| Formula | Symmetry | System | Theory | Nearest O–Cu separation [Å] |
|---|---|---|---|---|
| copper | Fm-3m, #225 | W_Cu-O_i pair, cell with 108 lattice sites, defect–defect distance 4.11 Å, 1 bridging host atom, O 6-fold coordinated to Cu | r2SCAN | 1.94 |